Computed values

When Al3P2As [Pmn21] is calculated with DFT (r2SCAN), the atomic volume is 21.3 A^3/atom.
When Mg3Al5 [P2/m] is calculated with DFT (r2SCAN), the atomic volume is 18.0 A^3/atom.